DFT results

(110) CoPdZn₂ surface [P4/mmm], 6.2 Å film; r2SCAN; average nearest-neighbor distance 2.493 angstrom; film thickness measured between the outermost atomic centers 4.351 angstrom; min. internuclear distance 2.411 angstrom
(101̄0) V₂W surface [P3̄m1], 7.3 Å film; r2SCAN; average nearest-neighbor distance 2.439 angstrom; film thickness measured between the outermost atomic centers 5.803 angstrom; min. internuclear distance 2.361 angstrom
(101̄0) Ba₅Ca surface [P6̄2m], 6.4 Å film; r2SCAN (remark: doubtful: the cells may differ in a second way, such as a distortion that only some of them made, so their differences needn't come from the stated change); average nearest-neighbor distance 4.293 angstrom; film thickness measured between the outermost atomic centers 4.610 angstrom; min. internuclear distance 4.288 angstrom
Sc₃SiN, (100) slab, about 9 Å thick (on the ordered crystal's own axes), with Ga for the outermost Sc; PBEsol; average nearest-neighbor distance 2.276 angstrom; vertical height h between the lowest and highest atoms 8.502 angstrom; minimum distance d_min from a substitution site to any atom in the rest of the slab 2.298 angstrom
YNi4Sb2 [P42/mnm], (100) surface, 11.1 Å film; r2SCAN; average nearest-neighbor distance 2.501 angstrom; film thickness measured between the outermost atomic centers 11.30 angstrom; min. internuclear distance 2.293 angstrom
(100) SrRuAgP surface [P4/nmm], 6.0 Å film; r2SCAN; average nearest-neighbor distance 2.620 angstrom; film thickness measured between the outermost atomic centers 4.198 angstrom; min. internuclear distance 2.284 angstrom
RuNi₂Cu₂Al₅, (110) slab, about 8 Å thick (on the ordered crystal's own axes), with Ti for the outermost Al; PBEsol; average nearest-neighbor distance 2.479 angstrom; vertical height h between the lowest and highest atoms 6.602 angstrom; minimum distance d_min from a substitution site to any atom in the rest of the slab 2.498 angstrom
(100) YRuSi surface [P4/nmm], 6.2 Å film; r2SCAN; average nearest-neighbor distance 2.548 angstrom; film thickness measured between the outermost atomic centers 4.366 angstrom; min. internuclear distance 2.397 angstrom
MgCu2SiS4 [I-42m], (100) surface, 10.8 Å film; r2SCAN; average nearest-neighbor distance 2.181 angstrom; film thickness measured between the outermost atomic centers 10.83 angstrom; min. internuclear distance 2.075 angstrom
Mg2CdZnS4 [Cm], (010) surface, 8.0 Å film; r2SCAN; average nearest-neighbor distance 2.356 angstrom; film thickness measured between the outermost atomic centers 6.478 angstrom; min. internuclear distance 2.246 angstrom
(112̄0) Ag₃Cu₂Al₂ surface [R3m], 7.0 Å film; r2SCAN; average nearest-neighbor distance 2.587 angstrom; film thickness measured between the outermost atomic centers 5.728 angstrom; min. internuclear distance 2.407 angstrom
(101̄1) dibarium nitride surface [R3̄m], 13.4 Å film; r2SCAN; average nearest-neighbor distance 2.646 angstrom; film thickness measured between the outermost atomic centers 11.84 angstrom; min. internuclear distance 2.569 angstrom
(001) Ca₄IrCu surface [C2/c], 5.3 Å film; r2SCAN; average nearest-neighbor distance 2.780 angstrom; film thickness measured between the outermost atomic centers 4.351 angstrom; min. internuclear distance 2.488 angstrom
(101) IrNiSn₄ surface [P4/mmm], 7.2 Å film; r2SCAN; average nearest-neighbor distance 2.680 angstrom; film thickness measured between the outermost atomic centers 5.442 angstrom; min. internuclear distance 2.640 angstrom
(112̄0) ordered MgS₀.₅Te₀.₅ surface [R3m], 6.4 Å film; HSE06; average nearest-neighbor distance 2.480 angstrom; film thickness measured between the outermost atomic centers 4.920 angstrom; min. internuclear distance 2.359 angstrom
CaMgYZn, (110) slab, about 10 Å thick, with Sc for the outermost Ca; PBEsol; average nearest-neighbor distance 2.976 angstrom; vertical height h between the lowest and highest atoms 7.482 angstrom; minimum distance d_min from a substitution site to any atom in the rest of the slab 2.782 angstrom
(0001) Pd₃In surface [P6₃/mmc], 6.8 Å film; r2SCAN; average nearest-neighbor distance 2.790 angstrom; film thickness measured between the outermost atomic centers 4.517 angstrom; min. internuclear distance 2.786 angstrom
RuAgCu₂, (112̄0) slab, about 8 Å thick, with Rh for the outermost Ag; PBEsol; average nearest-neighbor distance 2.452 angstrom; vertical height h between the lowest and highest atoms 6.832 angstrom; minimum distance d_min from a substitution site to any atom in the rest of the slab 2.412 angstrom
(100) Sr₂Pd₂Ga surface [Fdd2], 7.6 Å film; PBEsol; average nearest-neighbor distance 2.714 angstrom; film thickness measured between the outermost atomic centers 7.019 angstrom; min. internuclear distance 2.472 angstrom
(101) cobalt distannide surface [I4/mcm], 10.2 Å film; PBEsol; average nearest-neighbor distance 2.601 angstrom; film thickness measured between the outermost atomic centers 8.883 angstrom; min. internuclear distance 2.522 angstrom
monoclinic 1T'-tungsten ditelluride, ultrathin sheet, 2 layers; r2SCAN+D3(BJ); average nearest-neighbor distance 2.742 angstrom; vertical height h between the lowest and highest atoms 11.29 angstrom; average spacing between neighboring layers 7.147 angstrom
GaAl2AsSb2 [I-4m2], (100) surface, 6.4 Å film; HSE06; average nearest-neighbor distance 2.557 angstrom; film thickness measured between the outermost atomic centers 4.864 angstrom; min. internuclear distance 2.453 angstrom
(112̄0) Nb₂Mo₃ surface [R3̄m], 9.0 Å film; r2SCAN; average nearest-neighbor distance 2.672 angstrom; film thickness measured between the outermost atomic centers 6.735 angstrom; min. internuclear distance 2.623 angstrom
Ba2IrO3 [Immm], (100) surface, 7.7 Å film; r2SCAN; average nearest-neighbor distance 2.195 angstrom; film thickness measured between the outermost atomic centers 6.923 angstrom; min. internuclear distance 1.780 angstrom